Calculated properties

Task: estimate the HSE06 ΔSCF on r²SCAN+rVV10 geometries result for an N atom (in a molecule with no bond to the surface; bonded to C and W; one of 2 alike) of intact adsorbed W(NtBu)2(NMe2)2 on hydroxylated α-Al2O3(0001), with 15.3 bridging OH per nm² (coverage 0.73 per nm²) (remark: not checked against measurements).
Answer: core-level N 1s binding-energy shift (relative to N bonded to C and W in gaseous W(NtBu)2(NMe2)2) -0.61 eV

Task: estimate the PBEsol ΔSCF on r²SCAN+rVV10 geometries result for an N atom (in C2H6N; bonded to 2 C, and to Ge of the surface) of the adsorbed product of the step Sn(NMe2)4 → Sn(NMe2)3* + NMe2* on p(2×2) asymmetric-dimer reconstruction of clean Ge(100) (θ = 0.78 nm⁻²) (remark: not checked against measurements; the product may have lower forms).
Answer: N 1s core-level shift (CLS) referenced to N with 2 C and one Sn as bonded neighbors in the isolated Sn(NMe2)4 molecule -0.79 eV

Task: estimate the PBEsol ΔSCF on HSE06 geometries result for an N atom (bonded to 3 Ga at 1.84 to 1.85 Å; 2.1 Å from the defect's centre; 6.2 Å into the GaN from the interface at the N face (000-1) of GaN) at a Ga vacancy (charge -3; 6.1 Å into the GaN from the interface at the Ga face (0001) of GaN) in a stack of Al2O3 on GaN(0001) (remark: atoms' shifts narrowly missed their lab check; one small model of the interface; the glass has partly ordered).
Answer: ΔE_B(N 1s) with respect to the mean E_B inside the GaN without the defect -2.40 eV, nitrogen 1s chemical shift excluding final-state screening, referred to the average photoemission line inside the GaN without the defect -2.46 eV and core-hole relaxation part of the N 1s chemical shift with respect to the mean line inside the defect-free GaN 0.06 eV

Task: estimate the LAK ΔSCF on r²SCAN geometries result for an N atom (bonded to 1 C at 1.39 Å, 2 Ti at 1.99 to 2.27 Å and 1 Ta at 2.21 Å; bonded to the added C; 1.4 Å outside the electrode's outer plane) at C on O's site (in the electrode's outer plane) in a stack of amorphous Ta2O5 sandwiched between TiN(001) electrodes with 5.2 additional O atoms/nm² (remark: atoms' shifts narrowly missed their lab check; one small model of the interface; includes a wider rearrangement of the stack; atoms move off their sites).
Answer: N 1s CLS vs. the same atom with the defect absent 0.96 eV

Task: estimate the HSE06 ΔSCF on r²SCAN+rVV10 geometries result for an N atom (in C8H26HfN4; bonded to 2 C and Hf; one of 2 alike) of reacted Hf(NMe2)4 (turned into C8H26HfN4 (with H2 from the slab, on O)) on hydroxylated monoclinic ZrO2(001) surface (7.5 bridging OH/nm²) (θ = 0.93 nm⁻²) (remark: not checked against measurements; other products may be lower).
Answer: N 1s binding energy shift relative to N bonded to 2 C and one Hf in gas-phase TDMAH -0.31 eV

Q: What does r²SCAN ΔSCF on HSE06 geometries give for an N atom (bonded to 1 H at 1.01 Å, 1 Al at 1.90 Å and 2 Ga at 1.97 Å; bonded to the added H; 6.4 Å into the Al0.25Ga0.75N from the interface at the N face (000-1) of Al0.25Ga0.75N) at interstitial H (charge +1; 5.4 Å into the Al0.25Ga0.75N from the interface at the N face (000-1) of Al0.25Ga0.75N) in a stack of Al0.25Ga0.75N(0001)–Al2O3 interface structure (remark: atoms' shifts narrowly missed their lab check; one small model of the interface; the glass has partly ordered)?
A: The ΔE_B(N 1s) with respect to the mean E_B inside the Al0.25Ga0.75N without the defect is 1.38 eV.

Task: estimate the r²SCAN ΔSCF on HSE06 geometries result for an N atom (bonded to 3 Si at 1.67 to 1.75 Å; bonded to the added Si; 6.4 Å into the amorphous Si3N4 from the other interface) at interstitial Si (charge +2; 6.8 Å into the amorphous Si3N4 from the interface) in a stack of Si3N4 capped with SiO2 (remark: atoms' shifts narrowly missed their lab check; one small model of the interface; includes a wider rearrangement of the stack; a bond of the stack has broken; not converged with the cell's size).
Answer: N 1s CLS vs. the same atom with the defect absent 0.54 eV

Task: estimate the PBEsol ΔSCF on r²SCAN+rVV10 geometries result for an N atom (in C8H26HfN4; bonded to 2 C and Hf; one of 2 alike) of reacted Hf(NMe2)4 (turned into C8H26HfN4 (with H2 from the slab, on O)) on hydroxylated β-Ga2O3(010), with 5.8 terminal OH and 5.8 bridging OH per nm² (coverage 0.73 per nm²) (remark: not checked against measurements; other products may be lower).
Answer: N 1s binding energy shift relative to N bonded to 2 C and one Hf in gas-phase TDMAH -0.14 eV

Q: What does HSE06 ΔSCF on r²SCAN geometries give for Be on Al's site next to Ti on Al's site in wurtzite AlN (P63mc) (charge 0, atom: N with 1 Ti at 1.88 Å, 2 Al at 1.89 Å and 1 Be at 1.93 Å, 1.9 Å from the defect) (remark: such values missed their lab check)?
A: The ΔE_B(N 1s) relative to the perfect crystal is -0.14 eV.

Q: What does r²SCAN ΔSCF on r²SCAN+rVV10 geometries give for an N atom (in C2H5N; bonded to 2 C, and to Al and Ru of the surface) of reacted Ta(NMe2)5 (split into C8H24N4Ta (on Al and Ru), C2H5N (on Al and Ru) and H (on Ru)) on bare RuAl(110) (coverage 1.00 per nm²) (remark: not checked against measurements; other products may be lower)?
A: The core-level N 1s binding-energy shift (relative to N bonded to 2 C and Ta in gaseous Ta(NMe2)5, a mean over 5 such atoms, after adding the adsorbate-free surface's work function) is 0.70 eV, the initial-state part of the N 1s shift (relative to N bonded to 2 C and Ta in gaseous Ta(NMe2)5, a mean over 5 such atoms, after adding the adsorbate-free surface's work function) is 3.02 eV and the final-state (screening) part of the N 1s shift (relative to N bonded to 2 C and Ta in gaseous Ta(NMe2)5, a mean over 5 such atoms, after adding the adsorbate-free surface's work function) is -2.32 eV.

Q: What does r²SCAN ΔSCF on HSE06 geometries give for an N atom (bonded to 3 Si at 1.70 to 1.78 Å; 1.8 Å from the defect's centre; 3.7 Å into the amorphous Si3N4 from the interface at the N face (000-1) of GaN) at a Si dangling bond (backed by three N) (charge 0; spin moment 1 μB; 5.1 Å into the amorphous Si3N4 from the interface at the N face (000-1) of GaN) in a stack of Si3N4/GaN (polar faces) (remark: atoms' shifts narrowly missed their lab check; one small model of the interface; the mean of any spin-split line; includes this model's interface dipole)?
A: The ΔE_B(N 1s) with respect to the mean E_B inside the GaN without the defect is -0.03 eV.

Q: What does r²SCAN ΔSCF on HSE06 geometries give for an N atom (bonded to 2 H at 1.01 to 1.04 Å and 2 Si at 1.77 to 1.93 Å; 4.1 Å from the defect's centre; 1.4 Å into the amorphous Si3N4 from the interface at the N face (000-1) of Al0.25Ga0.75N) at an N vacancy (charge +3; 3.7 Å into the amorphous Si3N4 from the interface at the N face (000-1) of Al0.25Ga0.75N) in a stack of Si3N4/Al0.25Ga0.75N (polar faces) (remark: atoms' shifts narrowly missed their lab check; one small model of the interface; includes a wider rearrangement of the stack; atoms move off their sites; a bond of the stack has broken; includes this model's interface dipole)?
A: The ΔE_B(N 1s) with respect to the mean E_B inside the Al0.25Ga0.75N without the defect is 3.56 eV.

Task: estimate the PBEsol ΔSCF on HSE06 geometries result for an N atom (bonded to 1 Si at 1.69 Å and 3 Ga at 1.98 to 2.04 Å; bonded to the added Si; 1.5 Å into the GaN from the interface at the Ga face (0001) of GaN) at a Ga dangling bond (backed by three N) with Si in place of the Ga (charge +2; 1.3 Å into the GaN from the interface at the Ga face (0001) of GaN) in a stack of SiO2 on the polar faces of GaN (remark: atoms' shifts narrowly missed their lab check; one small model of the interface).
Answer: ΔE_B(N 1s) with respect to the mean E_B inside the GaN without the defect 1.33 eV, nitrogen 1s chemical shift excluding final-state screening, referred to the average photoemission line inside the GaN without the defect 1.10 eV and core-hole relaxation part of the N 1s chemical shift with respect to the mean line inside the defect-free GaN 0.23 eV

Q: What does r²SCAN ΔSCF on r²SCAN+rVV10 geometries give for an N atom (in C16H40N4Ta; bonded to H, 2 C and Ta; donating an H bond to O) of reacted Ta(NtBu)(NEt2)3 (turned into C16H40N4Ta (with H from the slab, on O)) on hydroxyl-covered monoclinic HfO2(-111) with OH densities of 2.3 nm⁻² (terminal) and 2.3 nm⁻² (bridging) (θ = 0.57 nm⁻²) (remark: not checked against measurements; other products may be lower)?
A: The N 1s core-electron binding-energy shift compared with N bonded to 2 C and Ta in isolated gas-phase Ta(NtBu)(NEt2)3 is 1.59 eV, the initial-state part of the N 1s shift (relative to N bonded to 2 C and Ta in gaseous Ta(NtBu)(NEt2)3) is 2.00 eV and the final-state (screening) part of the N 1s shift (relative to N bonded to 2 C and Ta in gaseous Ta(NtBu)(NEt2)3) is -0.41 eV.

Task: estimate the PBEsol ΔSCF on r²SCAN geometries result for an N atom (bonded to 4 Ti at 1.98 to 2.09 Å; 2.2 Å from the defect's centre; in the electrode's outer plane) at a Ti vacancy (in the electrode's outer plane) in a stack of TiN(001)/a-HfO2/TiN(001) stack (remark: atoms' shifts narrowly missed their lab check; one small model of the interface; the stack has a lower, rebuilt form).
Answer: N 1s CLS vs. the same atom with the defect absent -0.68 eV, N 1s initial-state shift referenced to the same atom without the defect -0.63 eV and final-state contribution to the N 1s core-level shift relative to the same atom without the defect -0.05 eV

Q: What does r²SCAN ΔSCF on r²SCAN+rVV10 geometries give for an N atom (in C11H24HfN3; bonded to 2 C and Hf; one of 2 alike) of reacted HfCp(NMe2)3 (turned into C11H24HfN3 (with H from the slab, on O)) on a-SiO2 functionalized with OH at 4.1 groups/nm² (θ = 0.69 nm⁻²) (remark: not checked against measurements; one small patch, and a learned potential made the glass; the surface is metastable, as it has a lower form; other products may be lower)?
A: The nitrogen 1s core-electron binding-energy shift relative to N bonded to 2 C and Hf in gaseous HfCp(NMe2)3, averaged over 3 such atoms is -0.08 eV, the initial-state part of the N 1s shift relative to N bonded to 2 C and Hf in gaseous HfCp(NMe2)3, a mean over 3 such atoms is 0.56 eV and the screening contribution to the N 1s binding-energy shift relative to N bonded to 2 C and Hf in cyclopentadienyltris(dimethylamido)hafnium vapour, averaged over 3 such atoms is -0.64 eV.

Q: What does HSE06 ΔSCF on r²SCAN geometries give for Hf on Si's site next to P on Si's site in beta-Si3N4 (P63/m) (charge +1, atom: N with 1 P at 1.60 Å, 1 Si at 1.73 Å and 1 Hf at 2.04 Å, 1.6 Å from the defect) (remark: such values missed their lab check)?
A: The nitrogen 1s core-electron binding energy minus its value at the same site in the defect-free lattice is 0.71 eV and the N 1s binding energy minus its site-averaged value in the defect-free lattice is 0.40 eV.

Task: estimate the HSE06 ΔSCF on r²SCAN geometries result for C on N's site in h-BN (P63/mmc) (at the measured lattice, charge +1, atom: N with 3 B at 1.43 to 1.46 Å, 2.5 Å from the defect) (remark: such values missed their lab check).
Answer: ΔE_B(N 1s) relative to the perfect crystal 0.80 eV

Task: estimate the PBEsol ΔSCF on HSE06 geometries result for an N atom (bonded to 3 Ga at 1.90 to 1.92 Å and 1 Hf at 2.61 Å; 0.0 Å from the defect's centre; 0.9 Å into the GaN from the interface at the N face (000-1) of GaN) at an N dangling bond (backed by three Ga) (charge -1; 0.9 Å into the GaN from the interface at the N face (000-1) of GaN) in a stack of HfO2 on GaN(0001) (remark: atoms' shifts narrowly missed their lab check; one small model of the interface).
Answer: ΔE_B(N 1s) with respect to the mean E_B inside the GaN without the defect -1.00 eV, nitrogen 1s chemical shift excluding final-state screening, referred to the average photoemission line inside the GaN without the defect -0.90 eV and core-hole relaxation part of the N 1s chemical shift with respect to the mean line inside the defect-free GaN -0.10 eV

Q: What does HSE06 ΔSCF give for an N atom (bonded to 4 Ga at 1.98 to 2.15 Å and 1 Al at 2.21 Å; 4.9 Å from the defect's centre; 1.4 Å into the GaN from the interface at the Ga face (0001) of GaN) at an N vacancy (charge +3; 3.5 Å into the Al0.25Ga0.75N from the interface at the Ga face (0001) of GaN) in a stack of Al0.25Ga0.75N/GaN(0001) with the Al0.25Ga0.75N coherently strained to the substrate (remark: atoms' shifts narrowly missed their lab check; one small model of the interface; the alloy is an ordered stand-in)?
A: The ΔE_B(N 1s) with respect to the mean E_B inside the GaN without the defect is 1.24 eV.

Q: What does RPBE ΔSCF on r²SCAN+rVV10 geometries give for an N atom (bonded to 2 C and Si) of intact adsorbed SiH3(NEt2) on Ir(111)-(2×2) with 0.25 ML of O in fcc sites (θ = 0.98 nm⁻²) (remark: not checked against measurements; at best metastable, as a reacted form is lower)?
A: The core-level N 1s binding-energy shift (relative to N bonded to 2 C and Si in gaseous SiH3(NEt2), after adding the adsorbate-free surface's work function) is -0.22 eV.

Task: estimate the RPBE ΔSCF on r²SCAN+rVV10 geometries result for an N atom (in a molecule with no bond to the surface; bonded to H and 2 C) of intact adsorbed pyrrole on Cu(111) (clean surface) (θ = 1.14 nm⁻²) (remark: not checked against measurements; a charge-transfer final state, so the main line may lie higher).
Answer: core-level N 1s binding-energy shift (relative to N bonded to H and 2 C in gaseous pyrrole, after adding the adsorbate-free surface's work function) -1.04 eV

Q: What does r²SCAN ΔSCF on r²SCAN+rVV10 geometries give for an N atom (in C10H24N3W; bonded to 2 C and W, and to Ti of the surface) of the adsorbed product of the step W(NtBu)2(NMe2)2 → W(NtBu)2(NMe2)* + NMe2* on clean TiN(100) (θ = 0.86 nm⁻²) (remark: not checked against measurements; the product may have lower forms)?
A: The core-level N 1s binding-energy shift (relative to N bonded to 2 C and W in gaseous W(NtBu)2(NMe2)2, after adding the adsorbate-free surface's work function) is -1.40 eV, the initial-state part of the N 1s shift (relative to N bonded to 2 C and W in gaseous W(NtBu)2(NMe2)2, after adding the adsorbate-free surface's work function) is 0.50 eV and the final-state (screening) part of the N 1s shift (relative to N bonded to 2 C and W in gaseous W(NtBu)2(NMe2)2, after adding the adsorbate-free surface's work function) is -1.90 eV.